formula & system & functional & remark & isotropic ⁶⁹Ga hyperfine coupling a [MHz] & axial ⁶⁹Ga hyperfine coupling b (A∥ = a + 2b) [MHz] \\
\hline
wurtzite GaN & interstitial Ag atom ($\mathrm{Ag_{i}}$), charge +2, spin 1/2, about Cs symmetry, nucleus: Ga with 4 N at 1.94 to 1.96 Å, 2.68 Å from the atom with the most spin & r2SCAN on HSE06 geometries & the isotropic part lacks core polarization; in a test radical the isotropic part was over 25% off the all-electron value & -21.2 & 0.26 \\